Calculated properties

Crystal & Space group & System & Functional & Lowest optical phonon frequency at Γ (imaginary shown as negative) [1/cm] \\
\hline
ZrAuAl & P63/mmc & -3% uniaxial strain along [11-20] & HSEsol & -131.8 \\
LiCa$_{4}$Al$_{3}$N$_{6}$ & Im$\bar{3}$m & - & DFT-PBEsol & -135.6 \\
Sc4GeSe2S & P2/m & - & MACE-MPA-0 (machine-learned potential) & 94.39 \\
BaTa$_{2}$F$_{6}$ & P$\bar{3}$1m & at the lattice parameters of BaV$_{2}$F$_{6}$ & DFT-r2SCAN & -143.1 \\